First-principles data

Compound	System	Theory	Remark	Result
bare GaAs(110)	surface As atom (bonded to 3 Ga, and to In of the adsorbate; 0.2 Å below the adsorbate-free surface's top heavy atom) beside reacted InMe3 (split into C2H6In (on As) and CH3 (on Ga)), coverage 0.74 per nm²	r2SCAN+rVV10	other products may be lower	minimum bond distance r_min(As–Ga) 2.42 Å; d_max(As–Ga) 2.55 Å; length of the As-In bond to the adsorbed species 2.64 Å
clean (110) surface of In0.5Ga0.5As	surface As atom (bonded to 2 Ga and In; 0.2 Å below the surface's top heavy atom; one of 3 alike)	r2SCAN+rVV10	the alloy is an ordered stand-in	minimum bond distance r_min(As–Ga) 2.43 Å; d_max(As–Ga) 2.47 Å; interatomic distance between bonded As and In atoms 2.60 Å